formula; system; method; result
adsorbed CH₃C(CH₂)CH₂ on Al-terminated θ-CuAl₂(001); -; rev-vdW-DF2; "shortest C–Al bond length between adsorbate and surface 2.00 Å; largest C-C bond length inside the adsorbate 1.54 Å"
cyclo[CH2CH2CH2CHCHCH] adsorbed on Al-terminated γ-TiAl(110); -; rev-vdW-DF2; "shortest C–Al bond length between adsorbate and surface 2.21 Å; largest C-C bond length inside the adsorbate 1.53 Å"
EtCpH adsorbed on Al-terminated RuAl(100); EtCpH: 1-ethylcyclopentadiene; rev-vdW-DF2; "shortest C–Al bond length between adsorbate and surface 2.13 Å; largest C-C bond length inside the adsorbate 1.56 Å"
CH₂/NiAl(110) adsorption system (Al/Ni-terminated, 5.3 CH₃/nm² preadsorbed); 0.94 nm² of surface per periodic cell; rev-vdW-DF2; "shortest C–Al bond length between adsorbate and surface 2.00 Å; shortest C–Ni bond length between adsorbate and surface 2.06 Å; maximum C-H bond length within the adsorbate 1.11 Å"